- orthorhombic Zr<sub>3</sub>Mn<sub>2</sub>Ga<sub>6</sub> (#59): r2SCAN states at the Fermi level per eV per atom of its element (Zr 4d) 0.93, states at the Fermi level per eV per atom of its element (Mn 3d) 0.96, states at the Fermi level per eV per atom of its element (Ga 4s) 0.020, states at the Fermi level per eV per atom of its element (Ga 4p) 0.20
- orthorhombic Y<sub>3</sub>Cu<sub>2</sub>In<sub>9</sub> (#71): r2SCAN elastic constant (C44) 31.3 GPa, elastic constant (C55) 42.4 GPa, elastic constant (C66) 27.8 GPa
- tetragonal BaMg<sub>2</sub>Ge<sub>2</sub> (#129): r2SCAN field gradient Vzz (Ba) 3.09 ×10²¹ V/m², field gradient's asymmetry (Ba) 0.00, quadrupole coupling size (Ba) 17.6 MHz, highest NQR line (Ba) 8.81 MHz
- tetragonal LiCeSb<sub>2</sub> (#129): r2SCAN+rVV10 magnetic moment 0.20 μB/atom